According to the study of a defect (r2SCAN, against HSE06's band edges), Ge on N's site in orthorhombic ZnSnN2 [Pna21] has a defect formation energy at mid-gap under the most favorable growth conditions of 4.05 eV and a formation energy of the defect on its preferred site (Fermi level at midgap, most favourable chemical potentials) of 4.05 eV.
According to a learned potential, on slabs that it relaxed and DFT didn't, lanthanum ruthenium germanide (LaRu2Ge2) [I4/mmm] (face: (1 0 3)) has a mean surface energy γ of the equilibrium morphology (slabs relaxed by ML force field, not by DFT) of 1.91 J m⁻², a relative area of the predominant {hkl} family on the equilibrium crystal shape (ECS), from MLIP-optimized slabs without DFT reoptimization of 29.7 %, a flatness of the equilibrium crystal shape from slabs relaxed with a machine-learning potential rather than DFT of 1.43, an elongation of the equilibrium crystal shape from slabs relaxed with a machine-learned potential rather than DFT of 1, a sphericity Ψ of the Wulff construction from slabs optimized with a machine-learned interatomic potential and not with DFT of 0.95 and a {103} contribution to the surface area of the equilibrium crystal shape (ECS), from slabs optimized with an ML potential rather than DFT of 30 %.
According to HSE06, K2PtI6O18 [R-3] has a computed direct band gap of 4.08 eV.
According to r²SCAN, gold aluminum tungsten oxide (AuAl7W12O48) [P1] has a shear elastic modulus of 35 GPa and an elastic modulus (E) of 79 GPa.